Computed values

According to LAK on r2SCAN geometries, an O atom (bonded to 1 In, 1 Ga and 2 Zn; 3.99 Å from the defect) at interstitial H (charge -1; as a hydroxyl; nearest metals Ga at 2.4 Å, Zn at 2.5 Å, Ga at 3.1 Å, Ga at 3.6 Å and Zn at 3.6 Å) in InGaZnO4 in a low-density amorphous state at 5.24 g/cm³ (remark: such values missed their lab check; a learned potential made the glass; it may ionize in a larger cell; metals trap two of the electrons, and in HSE06 such forms are almost never as stable as charge +1; includes a lasting rearrangement of the glass) has a quadrupole coupling C_Q of ¹⁷O of -1.83 MHz.